First-principles data

| Compound | Space group | System | Theory | Remark | Result |
|---|---|---|---|---|---|
| wurtzite aluminium nitride | - | nearest-neighbor Ge_Al–V_Al pair, charge +1, spin 3/2, about Cs symmetry, nucleus: Ge with 4 N at 1.81 to 1.89 Å, part of the defect, 3.75 Å from the atom with the most spin | r2SCAN on HSE06 geometries | - | ⁷³Ge quadrupolar coupling constant 23.6 MHz; Voronoi spin population of the atom -0.001 electrons |
| argutite (germanium(IV) oxide) | - | vanadium on the Ge site, charge -1, spin 1, about D2h symmetry, nucleus: Ge with 6 O at 1.84 to 1.93 Å, 2.87 Å from the atom with the most spin, mean of 2 alike | PBEsol on HSE06 geometries | - | ⁷³Ge quadrupolar coupling constant -22.1 MHz; Voronoi spin population of the atom 0.012 electrons |
| baddeleyite (zirconium(IV) oxide) | - | nearest-neighbor Al_Zr–Ge_Zr pair, charge 0, spin 1/2, about C1 symmetry, nucleus: Ge with 4 O at 1.80 to 1.83 Å, part of the defect, 2.7 Å from the atom with the most spin | HSE06 hybrid DFT | a lower, rearranged state exists | ⁷³Ge quadrupolar coupling constant -45.9 MHz; electric field gradient asymmetry parameter 0.34; Voronoi spin population of the atom -0.006 electrons; s-projected spin magnetization within the atom's PAW sphere -0.001 electrons; p-projected spin magnetization within the atom's PAW sphere -0.004 electrons; Nd↑ − Nd↓ in the atom's PAW sphere -0.001 electrons |
| monoclinic gallium sesquioxide | - | nearest-neighbor C_O–Ge_Ga pair, charge 0, spin 1/2, on the Ga site with 4 O at a mean 1.84 Å and the O site with 3 Ga at a mean 1.87 Å, about C1 symmetry, nucleus: Ge with 3 O at 1.79 to 1.81 Å and 1 C at 1.83 Å, part of the defect, 1.83 Å from the atom with the most spin | PBEsol on HSE06 geometries | - | ⁷³Ge quadrupolar coupling constant 59.7 MHz; Voronoi spin population of the atom 0.023 electrons |
| beta-trisilicon tetranitride | - | nearest-neighbor Ge_Si–Si_N pair, charge +2, spin 1/2, on the N site with 3 Si at a mean 1.74 Å, about Cs symmetry, nucleus: Ge with 5 N at 2.50 to 2.87 Å and 3 Si at 2.50 to 2.83 Å, part of the defect and with the most spin | DD-PBE0 on HSE06 geometries | - | ⁷³Ge quadrupolar coupling constant -96.4 MHz; Voronoi spin population of the atom 0.292 electrons |
| wurtzite gallium mononitride | P6_3mc, hexagonal | nearest-neighbor Ge_Ga–Mn_Ga pair, charge +1, spin 2, about C1 symmetry, nucleus: Ge with 4 N at 1.85 to 1.89 Å, part of the defect, 3.24 Å from the atom with the most spin | PBEsol on HSE06 geometries | - | ⁷³Ge quadrupolar coupling constant 8.87 MHz; Voronoi spin population of the atom 0.014 electrons |
| cubic yttrium sesquioxide | Ia-3, cubic | nearest-neighbor Ge_Y–Ge_Y pair, charge +1, spin 1/2, on the Y site with 6 O at a mean 2.28 Å and the Y site with 6 O at a mean 2.28 Å, about C1 symmetry, nucleus: Ge with 3 O at 1.82 to 1.89 Å, part of the defect and with the most spin | HSE06 hybrid DFT | this charge is never the stable one; the sign means little, as η is near 1 | ⁷³Ge quadrupolar coupling constant 18.6 MHz; electric field gradient asymmetry parameter 0.95 |